| crystal | system | functional | remark | energy to move a solute from a substitutional site in bulk NiSi2 to the NiSi2 fracture surface (negative if bound) [eV] |
|---|---|---|---|---|
| B substituting for Si at the metastable form of the coincidence interface of Si-terminated NiSi2(111) with O-terminated α-quartz SiO2(0001) | one impurity atom per 0.88 nm², near-coincidence match of 7:4 surface cells, in-plane rotation 19.1°, misfit accommodated by straining SiO2 2.4% and 2.4% | DFT-r2SCAN | not checked against measurements; an idealized interface, with no sites tried inside the SiO2; the partner has distorted; the clean interface may be only metastable; the fracture surfaces are metastable; the conductor would break within itself first; the bare oxygen-rich face may have a lower form | -1.25 |